Q: What does r²SCAN give for an O atom (bonded to 1 In and 2 Ga; to 3 Ga without the defect; 3.51 Å from the defect) at interstitial H (charge -1; as H on metal; nearest metals Ga at 1.5 Å, Ga at 2.7 Å, Ga at 2.9 Å, In at 3.2 Å and Ga at 3.3 Å) in amorphous oxide of In and Ga in the atomic ratio 1:5 (remark: such values missed their lab check; a learned potential made the glass; usually not the lowest form at this charge; includes a lasting rearrangement of the glass)?
A: The nuclear quadrupole coupling constant C_Q of ¹⁷O is 6.28 MHz and the EFG tensor asymmetry is 0.59.

Q: What does r²SCAN give for an O atom (bonded to 3 In and 1 Ga; 3.31 Å from the defect) at an O vacancy (charge +2; the missing O was bonded to 2 In and 1 Ga; nearest metals In at 2.2 Å, In at 2.2 Å, Ga at 2.9 Å, In at 3.1 Å and Ga at 3.2 Å) in amorphous oxide of In and Ga in the atomic ratio 2:1 (remark: such values missed their lab check; a learned potential made the glass; the sign means little, as η is near 1)?
A: The nuclear quadrupole coupling constant C_Q of ¹⁷O is -2.23 MHz and the EFG tensor asymmetry is 0.93.

Q: What does HSE06 on r²SCAN geometries give for an O atom (bonded to 3 In, 1 Ga and 1 Zn at 1.97 to 2.60 Å) in amorphous InGaZnO_x (In/Ga/Zn molar ratio 4/1/1) (quenched, defect-free, sample ID 5) (remark: such values missed their lab check; a learned potential made the glass)?
A: The nuclear quadrupole coupling constant C_Q of ¹⁷O is 1.96 MHz.

Q: What does HSE06 on r²SCAN geometries give for an O atom (bonded to 1 In, 1 Ga and 2 Zn; 3.66 Å from the defect) at an O vacancy holding one H (charge +1; as H on metal; the missing O was bonded to 1 Ga and 3 Zn; nearest metals Zn at 1.9 Å, Zn at 1.9 Å, Ga at 2.4 Å, Zn at 3.0 Å and Ga at 3.4 Å) in amorphous InGaZnO_x (In/Ga/Zn molar ratio 1/3/2) (remark: such values missed their lab check; a learned potential made the glass)?
A: The nuclear quadrupole coupling constant C_Q of ¹⁷O is 1.39 MHz.

Q: What does LAK on r²SCAN geometries give for an O atom (bonded to 2 Ga and 1 Zn; 3.38 Å from the defect) at interstitial H (charge -1; as H on metal; nearest metals Zn at 1.7 Å, Zn at 1.7 Å, Zn at 2.8 Å, Zn at 3.1 Å and Ga at 3.2 Å) in amorphous Ga-Zn oxide (Ga:Zn = 1:1) (remark: such values missed their lab check; a learned potential made the glass; usually not the lowest form at this charge)?
A: The nuclear quadrupole coupling constant C_Q of ¹⁷O is 5.10 MHz.

Task: estimate the r²SCAN result for an O atom (bonded to 4 In; to 3 In without the defect; 2.77 Å from the defect) at an O vacancy with one H 2.3 Å away (charge -1; as H on metal; the missing O was bonded to 3 In; the metals nearest to the vacant site are In at 1.3 Å, In at 2.0 Å, In at 2.5 Å, In at 3.7 Å and In at 3.8 Å) in amorphous In-Ga oxide (In:Ga = 3:1) (remark: such values missed their lab check; a learned potential made the glass; the structure isn't a minimum in HSE06; it may ionize in a larger cell; metals trap two of the electrons, and in HSE06 such forms are almost never as stable as charge +1).
Answer: nuclear quadrupole coupling constant C_Q of ¹⁷O 1.59 MHz and EFG tensor asymmetry 0.78

Q: What does LAK on r²SCAN geometries give for an O atom (bonded to 3 In; 3.37 Å from the defect) at an O vacancy (charge 0; the missing O was bonded to 3 In; nearest metals In at 1.7 Å, In at 2.3 Å, In at 2.5 Å, In at 3.0 Å and In at 3.2 Å) in amorphous oxide of In and Zn in the atomic ratio 2:1 (remark: such values missed their lab check; a learned potential made the glass; the structure isn't a minimum in HSE06)?
A: The nuclear quadrupole coupling constant C_Q of ¹⁷O is 5.16 MHz.

Task: estimate the HSE06 on r²SCAN geometries result for an O atom (bonded to 3 In; 3.33 Å from the defect) at interstitial H (charge -1; as H on metal; nearest metals In at 1.9 Å, In at 2.8 Å, In at 2.8 Å, In at 3.1 Å and In at 3.5 Å) in amorphous In2O3 (a-In2O3) (remark: such values missed their lab check; a learned potential made the glass; usually not the lowest form at this charge).
Answer: nuclear quadrupole coupling constant C_Q of ¹⁷O 4.49 MHz

Q: What does HSE06 on r²SCAN geometries give for an O atom (bonded to 2 In and 1 Ga; 3.07 Å from the defect) at an O vacancy (charge 0; the missing O was bonded to 3 In and 1 Ga; nearest metals Ga at 1.5 Å, In at 2.0 Å, In at 2.4 Å, In at 2.5 Å and Ga at 3.5 Å) in amorphous oxide of In and Ga in the atomic ratio 1:1 (remark: such values missed their lab check; a learned potential made the glass)?
A: The nuclear quadrupole coupling constant C_Q of ¹⁷O is 3.97 MHz.

Q: What does LAK on r²SCAN geometries give for an O atom (bonded to 1 In and 3 Zn; 2.31 Å from the defect) at an O vacancy holding two H (charge +2; as one H on metal and a hydroxyl; the missing O was bonded to 3 In and 1 Zn; nearest metals In at 2.0 Å, Zn at 2.3 Å, In at 2.4 Å, In at 2.8 Å and Zn at 2.8 Å) in amorphous InGaZnO_x (In/Ga/Zn molar ratio 2/1/3) (remark: such values missed their lab check; a learned potential made the glass)?
A: The nuclear quadrupole coupling constant C_Q of ¹⁷O is 1.81 MHz.

Task: estimate the r²SCAN result for an O atom (bonded to 2 Ga and 1 Zn at 1.83 to 1.99 Å) in amorphous oxide of Ga and Zn in the atomic ratio 5:1 (quenched, defect-free, sample ID 4) (remark: such values missed their lab check; a learned potential made the glass).
Answer: nuclear quadrupole coupling constant C_Q of ¹⁷O 5.49 MHz and EFG tensor asymmetry 0.05

Q: What does r²SCAN give for an O atom (bonded to 1 In and 2 Zn; to 1 In and 3 Zn without the defect; 2.67 Å from the defect) at interstitial H (charge +1; as a hydroxyl; nearest metals Zn at 2.4 Å, Zn at 2.4 Å, Zn at 2.5 Å, Zn at 2.5 Å and In at 3.0 Å) in amorphous oxide of In and Zn in the atomic ratio 1:3 (remark: such values missed their lab check; a learned potential made the glass; includes a lasting rearrangement of the glass; the sign means little, as η is near 1)?
A: The nuclear quadrupole coupling constant C_Q of ¹⁷O is -3.52 MHz and the EFG tensor asymmetry is 0.95.

Q: What does r²SCAN give for an O atom (bonded to 3 Zn; 3.88 Å from the defect) at interstitial H (charge -1; as a hydroxyl; nearest metals Ga at 2.5 Å, Zn at 2.6 Å, Zn at 2.7 Å, Zn at 2.8 Å and Ga at 2.8 Å) in amorphous oxide of Ga and Zn in the atomic ratio 1:2 (remark: such values missed their lab check; a learned potential made the glass; metals trap two of the electrons, and in HSE06 such forms are almost never as stable as charge +1)?
A: The nuclear quadrupole coupling constant C_Q of ¹⁷O is 3.87 MHz and the EFG tensor asymmetry is 0.79.

Q: What does HSE06 on r²SCAN geometries give for an O atom (bonded to 2 In and 2 Zn; 2.08 Å from the defect) at an O vacancy holding two H (charge +2; as one H on metal and a hydroxyl; the missing O was bonded to 2 In and 2 Zn; nearest metals In at 2.1 Å, Zn at 2.1 Å, Zn at 2.4 Å, In at 2.8 Å and Zn at 3.0 Å) in amorphous In-Zn oxide (In:Zn = 1:2) (remark: such values missed their lab check; a learned potential made the glass)?
A: The nuclear quadrupole coupling constant C_Q of ¹⁷O is 3.44 MHz.

Task: estimate the HSE06 on r²SCAN geometries result for an O atom (bonded to 2 Ga and 1 Zn; 2.90 Å from the defect) at an O vacancy (charge +2; the missing O was bonded to 2 Ga and 1 Zn; nearest metals Ga at 2.1 Å, Zn at 2.1 Å, Ga at 2.5 Å, Zn at 2.8 Å and Ga at 3.1 Å) in amorphous Ga-Zn oxide (Ga:Zn = 2:1) (remark: such values missed their lab check; a learned potential made the glass; includes a lasting rearrangement of the glass).
Answer: nuclear quadrupole coupling constant C_Q of ¹⁷O 4.37 MHz

Q: What does r²SCAN give for an O atom (bonded to 3 In and 1 Ga at 2.00 to 2.25 Å) in amorphous InGaZnO_x (In/Ga/Zn molar ratio 5/1/3) (quenched, defect-free, sample ID 6) (remark: such values missed their lab check; a learned potential made the glass)?
A: The nuclear quadrupole coupling constant C_Q of ¹⁷O is 4.15 MHz and the EFG tensor asymmetry is 0.13.

Q: What does HSE06 on r²SCAN geometries give for an O atom (bonded to 1 In and 3 Zn; 3.22 Å from the defect) at an O vacancy holding one H (charge +1; as H on metal; the missing O was bonded to 4 Zn; nearest metals Zn at 1.9 Å, Zn at 2.0 Å, Zn at 2.1 Å, Zn at 3.1 Å and Zn at 3.1 Å) in amorphous oxide of In and Zn in the atomic ratio 1:5 (remark: such values missed their lab check; a learned potential made the glass)?
A: The nuclear quadrupole coupling constant C_Q of ¹⁷O is -1.70 MHz.

Q: What does HSE06 on r²SCAN geometries give for an O atom (bonded to 2 In and 2 Zn; 3.22 Å from the defect) at interstitial H (charge +1; as a hydroxyl; nearest metals Zn at 2.4 Å, In at 2.6 Å, Zn at 2.7 Å, In at 2.7 Å and In at 2.8 Å) in amorphous In-Zn oxide (In:Zn = 5:1) (remark: such values missed their lab check; a learned potential made the glass)?
A: The nuclear quadrupole coupling constant C_Q of ¹⁷O is 3.09 MHz.

Task: estimate the r²SCAN result for an O atom (bonded to 1 In and 2 Ga; to 2 In and 2 Ga without the defect; 3.20 Å from the defect) at an O vacancy holding two H (charge 0; as two H on metals; the missing O was bonded to 2 In and 1 Ga; nearest metals Ga at 1.9 Å, Ga at 2.7 Å, In at 2.9 Å, Ga at 3.2 Å and In at 3.3 Å) in amorphous oxide of In and Ga in the atomic ratio 1:2 (remark: such values missed their lab check; a learned potential made the glass).
Answer: nuclear quadrupole coupling constant C_Q of ¹⁷O 4.15 MHz and EFG tensor asymmetry 0.40

Task: estimate the r²SCAN result for an O atom (bonded to 3 In and 1 Zn; 2.58 Å from the defect) at an O vacancy (charge +2; the missing O was bonded to 2 In, 1 Ga and 1 Zn; nearest metals In at 2.3 Å, In at 2.6 Å, Zn at 2.7 Å, Ga at 2.7 Å and In at 3.4 Å) in amorphous InGaZnO_x (In/Ga/Zn molar ratio 2/3/1) (remark: such values missed their lab check; a learned potential made the glass).
Answer: nuclear quadrupole coupling constant C_Q of ¹⁷O -1.78 MHz and EFG tensor asymmetry 0.74

Q: What does HSE06 on r²SCAN geometries give for an O atom (bonded to 1 In and 2 Ga; 3.53 Å from the defect) at an O vacancy holding one H (charge -1; as H on metal; the missing O was bonded to 1 In, 1 Ga and 2 Zn; nearest metals Zn at 1.9 Å, Zn at 2.0 Å, Ga at 2.0 Å, In at 2.2 Å and Zn at 2.8 Å) in amorphous InGaZnO_x (In/Ga/Zn molar ratio 1/3/6) (remark: such values missed their lab check; a learned potential made the glass; it may ionize in a larger cell; metals trap two of the electrons, and in HSE06 such forms are almost never as stable as charge +1)?
A: The nuclear quadrupole coupling constant C_Q of ¹⁷O is 4.54 MHz.

Q: What does HSE06 on r²SCAN geometries give for an O atom (bonded to 2 Ga and 2 Zn at 1.87 to 2.39 Å) in amorphous In-Ga-Zn oxide (In:Ga:Zn = 1:4:1) (defect-free, quenched sample 8) (remark: such values missed their lab check; a learned potential made the glass)?
A: The nuclear quadrupole coupling constant C_Q of ¹⁷O is 4.62 MHz.

Q: What does r²SCAN give for an O atom (bonded to 2 In and 2 Zn; 3.26 Å from the defect) at an O vacancy (charge +2; the missing O was bonded to 4 In; nearest metals In at 1.7 Å, In at 2.5 Å, In at 2.7 Å, In at 2.7 Å and Zn at 3.5 Å) in amorphous oxide of In and Zn in the atomic ratio 1:1 (remark: such values missed their lab check; a learned potential made the glass; the structure isn't a minimum in HSE06)?
A: The nuclear quadrupole coupling constant C_Q of ¹⁷O is 2.35 MHz and the EFG tensor asymmetry is 0.53.

Q: What does LAK on r²SCAN geometries give for an O atom (bonded to 2 In and 2 Ga; to 2 In and 1 Ga without the defect; 2.42 Å from the defect) at an O vacancy with one H 2.0 Å away (charge -1; as H on metal; the missing O was bonded to 3 In; the metals nearest to the vacant site are In at 1.7 Å, In at 1.7 Å, In at 2.2 Å, Ga at 3.6 Å and Ga at 3.6 Å) in amorphous InGaZnO_x (In/Ga/Zn molar ratio 3/1/2) (remark: such values missed their lab check; a learned potential made the glass; metals trap two of the electrons, and in HSE06 such forms are almost never as stable as charge +1; the sign means little, as η is near 1)?
A: The nuclear quadrupole coupling constant C_Q of ¹⁷O is -1.87 MHz.

Task: estimate the HSE06 on r²SCAN geometries result for an O atom (bonded to 3 In and 1 Ga; 3.05 Å from the defect) at an O vacancy (charge 0; the missing O was bonded to 3 In and 1 Zn; nearest metals In at 1.9 Å, Zn at 1.9 Å, In at 2.1 Å, In at 3.2 Å and Zn at 3.5 Å) in amorphous InGaZnO_x (In/Ga/Zn molar ratio 3/2/1) (remark: such values missed their lab check; a learned potential made the glass; it may ionize in a larger cell).
Answer: nuclear quadrupole coupling constant C_Q of ¹⁷O -2.09 MHz

Task: estimate the LAK on r²SCAN geometries result for an O atom (bonded to 1 Ga and 2 Zn; 2.56 Å from the defect) at interstitial H (charge +1; as a hydroxyl; nearest metals Zn at 2.6 Å, Zn at 2.6 Å, Zn at 2.7 Å, Zn at 3.1 Å and Ga at 3.4 Å) in amorphous oxide of Ga and Zn in the atomic ratio 1:5 (remark: such values missed their lab check; a learned potential made the glass; includes a lasting rearrangement of the glass).
Answer: nuclear quadrupole coupling constant C_Q of ¹⁷O -3.54 MHz

Q: What does HSE06 on r²SCAN geometries give for an O atom (bonded to 3 Ga at 1.85 to 1.92 Å) in amorphous Ga2O3 (a-Ga2O3) (quenched, defect-free, sample ID 5) (remark: such values missed their lab check; a learned potential made the glass)?
A: The nuclear quadrupole coupling constant C_Q of ¹⁷O is 5.89 MHz.

Q: What does LAK on r²SCAN geometries give for an O atom (bonded to 3 In and 1 Ga; 2.65 Å from the defect) at an O vacancy holding two H (charge +2; as one H on metal and a hydroxyl; the missing O was bonded to 1 In, 2 Ga and 1 Zn; nearest metals Ga at 1.7 Å, Zn at 2.0 Å, In at 2.2 Å, Ga at 2.9 Å and In at 3.8 Å) in amorphous In-Ga-Zn oxide (In:Ga:Zn = 2:1:1) (remark: such values missed their lab check; a learned potential made the glass)?
A: The nuclear quadrupole coupling constant C_Q of ¹⁷O is 1.71 MHz.

Task: estimate the HSE06 on r²SCAN geometries result for an O atom (bonded to 3 In; 2.72 Å from the defect) at an O vacancy holding one H (charge -1; as H on metal; the missing O was bonded to 4 In; nearest metals In at 1.7 Å, In at 1.9 Å, In at 2.6 Å, In at 2.6 Å and In at 4.0 Å) in amorphous InGaZnO_x (In/Ga/Zn molar ratio 10/1/1) (remark: such values missed their lab check; a learned potential made the glass; it may ionize in a larger cell; metals trap two of the electrons, and in HSE06 such forms are almost never as stable as charge +1).
Answer: nuclear quadrupole coupling constant C_Q of ¹⁷O 4.61 MHz

Q: What does r²SCAN give for an O atom (bonded to 2 Ga and 1 Zn at 1.85 to 1.91 Å) in amorphous InGaZnO_x (In/Ga/Zn molar ratio 1/2/1) (quenched, defect-free, sample ID 6) (remark: such values missed their lab check; a learned potential made the glass)?
A: The nuclear quadrupole coupling constant C_Q of ¹⁷O is 4.87 MHz and the EFG tensor asymmetry is 0.66.

Q: What does HSE06 on r²SCAN geometries give for an O atom (bonded to 4 In; 3.26 Å from the defect) at an O vacancy with one H 2.9 Å away (charge -1; as H on metal; the missing O was bonded to 2 In, 1 Ga and 1 Zn; the metals nearest to the vacant site are Ga at 1.4 Å, In at 2.0 Å, In at 2.2 Å, Zn at 2.4 Å and Ga at 3.2 Å) in amorphous InGaZnO_x (In/Ga/Zn molar ratio 3/1/1) (remark: such values missed their lab check; a learned potential made the glass; the structure isn't a minimum in HSE06; it may ionize in a larger cell; metals trap two of the electrons, and in HSE06 such forms are almost never as stable as charge +1)?
A: The nuclear quadrupole coupling constant C_Q of ¹⁷O is 4.10 MHz.

Q: What does r²SCAN give for an O atom (bonded to 3 In; 3.18 Å from the defect) at an O vacancy (charge 0; the missing O was bonded to 2 Ga and 1 Zn; nearest metals Ga at 1.3 Å, Zn at 1.9 Å, Ga at 2.7 Å, Zn at 2.8 Å and In at 3.4 Å) in amorphous InGaZnO_x (In/Ga/Zn molar ratio 2/1/2) (remark: such values missed their lab check; a learned potential made the glass; includes a lasting rearrangement of the glass)?
A: The nuclear quadrupole coupling constant C_Q of ¹⁷O is 4.52 MHz and the EFG tensor asymmetry is 0.40.